Computed values

rutile SnO2 (P42/mnm), point defect C_O, net spin moment: 0 μB for charge +6, 1 μB for charge +5 by HISS (remark: it has rearranged away from the named sites; the same atoms are lower as another defect; one charge is never the lowest (negative U); an unsure charge correction; from an extrapolated curve; such values missed their lab check) → reorganization energy in charge state +5, from the optimized geometry of charge state +6 0.88 eV, dimensionless Huang–Rhys coupling constant S for the defect relaxing in charge state +5 from its charge +6 geometry 31
monoclinic ZrO2 (P21/c), Y on Zr's site next to a vacancy of O, charge 0, spin 1/2, on the O site with 3 Zr at a mean 2.09 Å, about C1 symmetry, nucleus: O with 3 Zr at 2.11 to 2.30 Å and 1 Y at 2.29 Å, 4.52 Å from the atom with the most spin by PBEsol on HSE06 geometries → a_iso(¹⁷O) -3.91 MHz, anisotropic ¹⁷O hyperfine coupling constant b (A∥ = a + 2b) -2.96 MHz, oxygen-17 quadrupole coupling constant (QCC) 1.39 MHz, Voronoi atomic spin population ρ 0.045 electrons
wurtzite GaN (P63mc), Si on Ga's site next to interstitial F, charge 0, Cs symmetry, atom: the defect's F, with 1 Si, 2 Ga and 6 N as neighbours by r²SCAN (remark: further local modes may be missing) → largest eigenvalue of the on-site force-constant matrix (all other atoms held fixed) 18.5 eV/Å², intermediate principal value of the onsite force-constant tensor Φii (all other atoms clamped) 16.4 eV/Å², smallest eigenvalue of the on-site force-constant matrix with all other atoms held fixed 13.5 eV/Å²
amorphous InGaZnO_x (In/Ga/Zn molar ratio 1/4/1), In atom (with a share of the trapped electrons; neighbours O at 2.16, 2.16 and 2.17 Å; nearest metal Zn at 2.63 Å; 4.05 Å from the defect) at an O vacancy holding one H (charge -1; as H on metal; the missing O was bonded to 1 In, 1 Ga and 1 Zn; nearest metals Ga at 1.7 Å, In at 2.0 Å, Zn at 2.2 Å, Ga at 3.2 Å and Ga at 3.7 Å) by r²SCAN (remark: not checked against measurements; a learned potential made the glass; metals trap two of the electrons, and in HSE06 such forms are almost never as stable as charge +1; without the cell's charged background, about 0.2 eV higher per unit of positive charge; with the core hole its sign may differ) → In 1s binding energy shift without final-state effects, relative to the In average in the defect-free film -0.21 eV, In 1s binding energy shift without final-state effects, relative to the same atom in the absence of the defect -0.88 eV
gas-phase ligand-exchange reaction InF3 + In(CH3)3 → In(CH3)F2 + In(CH3)2F by r2SCAN-D4//ωB97X-D3(BJ) (remark: not checked against measurements) → ΔH of reaction at 298 K -90.7 kJ mol⁻¹
Co (Fm-3m), C-N pair (interstitial C and interstitial N), 108-site supercell, 4.32 Å apart, sharing no host neighbours, C beside 6 Co, N beside 6 Co by r²SCAN (remark: not checked against measurements; r2SCAN overstates cobalt's moment) → Eb (positive if bound) 0.049 eV
reaction Cu(cod)* → Cu(cyclo[CCH2CH2CHCHCH2CH2CH])* + H* on Al/Cu-terminated θ-CuAl2(101), cod: 1,5-cyclooctadiene by rev-vdW-DF2 → TS C···H distance (bond cleavage) 1.59 angstrom, rigid-slab imaginary frequency at the first-order saddle point, given as a positive number 1120 1/cm, net adsorbate charge at the transition state from Bader analysis -1.31 e, zero-point vibrational energy correction to the forward reaction barrier -0.20 eV
a-InGaZnO4, O atom (bonded to 2 In and 2 Zn; 3.04 Å from the defect) at an O vacancy holding one H (charge -1; as H on metal; the missing O was bonded to 3 In and 1 Zn; nearest metals In at 1.7 Å, Zn at 1.7 Å, In at 2.1 Å, In at 2.5 Å and Ga at 3.6 Å) by r²SCAN (remark: not checked against measurements; a learned potential made the glass; it may ionize in a larger cell; metals trap two of the electrons, and in HSE06 such forms are almost never as stable as charge +1; without the cell's charged background, about 0.2 eV higher per unit of positive charge; with the core hole its sign may differ) → O 1s binding energy shift without final-state effects, relative to the O average in the defect-free film 0.47 eV, O 1s binding energy shift without final-state effects, relative to the same atom in the absence of the defect -0.12 eV
aqueous reaction with reactants HF and SiH(OH)(GeH3)2 and products SiHF(GeH3)2 and H2O, 1 M undissociated species in pure water, implicit solvent only by DLPNO-CCSD(T)/CBS//B3LYP-D4 plus ωB97M-V/SMD solvation (remark: checked against only a few measurements; the continuum hydrates HF too weakly) → free-energy change ΔG from reactants to products at 25 °C -31.8 kJ mol⁻¹
diffusion of the interstitial B along the Σ5 (310)[001] symmetric tilt grain boundary in L12 Al3Sc by RPBE (remark: not checked against measurements) → defect segregation energy with respect to bulk Al3Sc (negative = bound) -0.92 eV
wurtzite AlN (P63mc), S_N-Sc_Al associate, 0 charge state, S = 1/2, symmetry close to Cs by HSE06 → sum of Al atomic spin populations 0.23 electrons, sum of N atomic spin populations 0.16 electrons, sum of S atomic spin populations 0.07 electrons, sum of Sc atomic spin populations 0.54 electrons
SiO2(101) (α-cristobalite, 4.9 single silanols/nm²), band of the scissor of CH2 bonded to C and N (mixed with the antisymmetric deformation of CH3 bonded to C; 2 modes per cell) at the reacting site after the step O-SiMe3* + SiH2(NEt2)2 → O-SiH2(NEt2)* + SiMe3(NEt2) (earlier: SiMe3(NMe2) binds at O-H and loses NMe2 as HNMe2), lateral cell size 1.6 nm² by r2SCAN+rVV10 (remark: such values missed their lab check in r2SCAN+rVV10; the product may have lower forms) → ν̃_harm of the band's lowest-wavenumber component 1469 1/cm, harmonic wave number of the uppermost mode in the band 1499 1/cm
unmodified gold (111), ordered monolayer of the phosphonic acid C11H23O3P (R-PO(OH)2 → RPO3H* + ½ H2, R = undec-10-enyl), grafting density 4.58 molecules/nm², 1 per simulation cell by optB88-vdW on rev-vdW-DF2 geometries (remark: this kind of calculation missed its lab check; such changes were mostly too negative; noisy by about 0.05 eV; without the herringbone reconstruction) → work function shift relative to the uncoated surface -0.80 eV
alpha-Al2O3 (R-3c), La on Al's site next to interstitial Cu, charge 0, spin 1/2, about C1 symmetry, nucleus: Al with 6 O at 1.77 to 2.11 Å, 4.08 Å from the atom with the most spin by DD-PBE0 on HSE06 geometries (remark: this charge is never the stable one) → ²⁷Al quadrupolar coupling constant -15.6 MHz, Voronoi atomic spin population ρ 0.006 electrons
FeF3(01-12), fivefold site, reaction Fe* + 3 F* + 3 CH4(g) → Fe vacancy + Fe(CH3)3(g) + 3 HF(g) at a top Fe atom (originally bonded to 5 F), lateral cell area of 1.33 nm² by rev-vdW-DF2//r2SCAN+rVV10 (remark: r2SCAN+rVV10 missed its lab check on which materials etch) → overall reaction energy, normalised to the number of atoms removed 7.99 eV
amorphous indium-gallium oxide (1:5 In:Ga), nearest metal to an H on metal at an O vacancy holding one H (charge +1) by LAK ΔSCF on r2SCAN geometries (remark: not checked against measurements; a learned potential made the glass; some sites aren't minima in HSE06; some sites include a lasting rearrangement of the glass) → site-to-site variation (1σ) in the Ga 2p core-level shift across the 24 sites where the atom in question is Ga 0.35 eV
Zn_Hf point defect close to the interface of amorphous HfO2 on amorphous InGaZnO4, within a-HfO2, 1.3 Å beyond interface 2, first shell of 6 O by HSE06 (remark: one site in one model; includes a wider rearrangement of the stack; involves a charge at which the stack's own anions bond to each other; this method missed its lab check) → (+2/0) charge transition level above the VBM of amorphous InGaZnO4 1.65 eV, trap depth below the conduction band of amorphous InGaZnO4, +2/0 transition 0.97 eV, (+2/0) charge transition level above the VBM of amorphous HfO2 1.15 eV, trap depth below the conduction band of amorphous HfO2, +2/0 transition 4.40 eV, (0/-2) charge transition level above the VBM of amorphous InGaZnO4 2.12 eV, trap depth below the conduction band of amorphous InGaZnO4, 0/-2 transition 0.50 eV
HCl adsorbed on Rh(211) precovered with 5.6 Cl per nm², 1.07 nm² cell by rev-vdW-DF2 → net atoms-in-molecules (AIM) charge of the adsorbate 0.07 e, change in surface work function after adsorption -0.13 eV, harmonic ν_max of the adsorbate 2332 1/cm
SiMe4 adsorbed on amorphous HfO2 with 6.7 F per nm², 0.84 intact molecules per nm² by r2SCAN+rVV10 (remark: one small patch, and a learned potential made the glass; the surface is metastable, as it has a lower form) → surface preparation energy (distortion to the adsorption geometry) 0.07 eV, E_def(adsorbate) 0.04 eV, adsorbate-surface interaction energy E_int at the adsorbed geometry -0.78 eV, dispersion component of the adsorption energy from the nonlocal correlation functional -0.38 eV
a Si dangling bond (backed by two Si and one O) with added S near the interface of SiO2 on Si0.75Ge0.25(001) strained to Si, 0.8 Å into the Si0.75Ge0.25 from interface 2 by TASK (remark: one site in one model; a lower structure may be missing; the passivant also bonds to other atoms; the same calculation in HSE06 missed its lab check) → Et − Ev (+1/-1), Si0.75Ge0.25 0.24 eV
the reaction TiBr4* → TiBr3* + Br* on Si-terminated C54-TiSi2(111) precovered with 3.7 N(CH3)2 per nm², 1.36 nm² cell by optB88-vdW//rev-vdW-DF2 (remark: the same calculation in rev-vdW-DF2 missed its lab check on clean surfaces' barriers; the surface itself rearranges; the layer rearranges into a higher form than its reference, and a lower one may exist; the barrier may be far too high, as the top wasn't joined to the reactant; no saddle, as the path falls straight to the products) → energy of the highest point on the proposed path relative to the gas-phase reactant 0.35 eV
AlCl3 on Al-terminated RuAl(100) with 11.2 preadsorbed CO per nm², simulation cell of 1.07 nm² in the surface plane by rev-vdW-DF2 (remark: this method missed its lab check on clean surfaces; it may split as it lands; it binds differently on the clean surface) → coverage-induced change in adsorption energy from the clean surface (positive if weaker) 2.25 eV
hydroxylated wurtzite ZnO(0001), with 5.6 bridging OH per nm², ordered monolayer of the silanetriol C18H40O3Si (O-H* + R-Si(OH)3 → O-Si(OH)2R* + H2O, R = octadecyl), grafting density 3.7 molecules/nm², 2 per simulation cell by optB88-vdW on rev-vdW-DF2 geometries (remark: this kind of calculation missed its lab check; the polar slab has an unscreened field; such changes were mostly too negative; the silanes aren't cross-linked; protons moved, so the layer isn't quite the equation's product; includes a rearrangement of the surface) → ΔΦ (vacuum level shift, no band bending) 2.10 eV
the product complex of the gas-phase protolysis Rh(cod)Cp + HBr → Rh(cod)Br + CpH, singlet; cod: 1,5-cyclooctadiene by ωB97X-D3(BJ) → H-C internuclear distance for the bond formed in going from reactants to products 1.10 angstrom, H–C Mayer BO (bond made in the reaction) 0.95
amorphous InGaZnO_x (In/Ga/Zn molar ratio 2/3/1), O atom (neighbours Ga at 1.85 Å (which has 4 O), Ga at 1.88 Å (5 O), In at 2.14 Å (5 O)), lower-energy rearrangement of defect-free quenched sample 2, with a broadening of 1 eV, photon energies calibrated to the peak measured for ZnO by LAK with a full core hole on r2SCAN geometries (remark: not checked against measurements; a learned potential made the glass) → X-ray absorption cross-section σ at O K-edge peak 1 of 3 0.84 Mb, maximum cross-section σ_max of O K-edge absorption peak 2 of 3 0.87 Mb, σ_peak (O K-edge XAS, peak 3 of 3) 0.38 Mb
Al(111) (clean surface), N atom (bonded to 2 C and Zr) of intact adsorbed ZrCp(NMe2)3, surface concentration Γ = 0.91 nm⁻² by r2SCAN on r2SCAN+rVV10 geometries (remark: partly dissociated, with a bond stretched by over 18%) → Bader effective charge of nitrogen in the ground state -1.24 e
orthorhombic RhSi (Pnma), diffusion of interstitial I, at the highest saddle along [010] from the kick-out minimum (I in the Si site), I with 5 Rh and 4 Si nearest neighbours, displaced Rh and Si host atoms by r²SCAN → d_min(I-Rh) 2.41 angstrom, d_min(I-Si) 2.70 angstrom, distance from I to the nearest ideal Rh lattice site (vacant) 1.28 angstrom, distance from I to the nearest Si vacancy 1.4 angstrom
cubic Pd (Fm-3m), Ar trapped at a vacancy, argon with 12 Pd in its first coordination shell by r²SCAN (remark: not checked against measurements; run without spin, though r2SCAN would give the crystal moments; the small cell strains the interstitial, raising its energy) → Eb of interstitial Ar to the vacancy (no ZPE, Eb > 0 for attraction) 4.96 eV, E_bind(Ar_i–vacancy) incl. ZPE (attraction positive) 4.95 eV
GaAlAs2 (P-4m2) with S on 6.25% of the As sites (1.4×10²¹ cm⁻³), ordered alloy, periodic array of neutral dopants, at the undoped r2SCAN lattice, no spin-orbit coupling by r²SCAN (remark: not checked against measurements) → root-mean-square matrix element for electron scattering by dopants, multiplied by the cell volume, at wavevector transfer 1.11 Å⁻¹ and 0.00 eV from the band edge 55 eV Å³
amorphous In-Ga oxide (In:Ga = 2:1), O atom (bonded to 2 In and 1 Ga; 3.09 Å from the defect) at interstitial H (charge -1; as H on metal; nearest metals In at 1.8 Å, In at 2.3 Å, Ga at 2.5 Å, In at 3.2 Å and Ga at 3.5 Å) by r²SCAN (remark: such values missed their lab check; a learned potential made the glass; usually not the lowest form at this charge) → NQCC C_Q for ¹⁷O 4.84 MHz, asymmetry parameter η of the electric field gradient tensor 0.56
surface reaction CH3CH2CH2_ads → CH3CH2CH_ads + H_ads on tetragonal MoSi2(110) terminated by both Mo and Si atoms by r2SCAN+rVV10//rev-vdW-DF2 (remark: not checked against measurements) → energy change of the surface reaction, each species adsorbed on its own -0.11 eV
interstitial H near the HfO2/GaN(0001) interface, 0.1 Å into GaN from interface 2, N face (000-1) of GaN against HfO2, bonded to 1 N at charge +1 and to 3 Hf at charge -1 by HISS (remark: one site in one model; a metastable level in HSE06; includes a wider rearrangement of the stack; the H stays a proton, with its electrons on the stack's own atoms; not converged with the cell's size; the same calculation in HSE06 missed its lab check) → Et − Ev (0/-1), GaN 1.15 eV